| Compound | Space group | Case | Theory | VBM depth below vacuum [eV] |
|---|---|---|---|---|
| monoclinic HgTeSe<sub>2</sub> | C2/m | atomically thin sheet, 5 layers | r2SCAN+D3(BJ) | 5.2 |
| ZrO2 | C2/m | (010) surface, 10.4 Å film | DFT (r2SCAN) | 5.9 |
| monoclinic Sr<sub>2</sub>GeNAs(010) | P2<sub>1</sub>/m | 7.9 Å film | hybrid DFT (HSE06) | 3.1 |
| NiAs-type MgSe(10-10) | - | 10.0 Å film | HISS+SOC | 6.9 |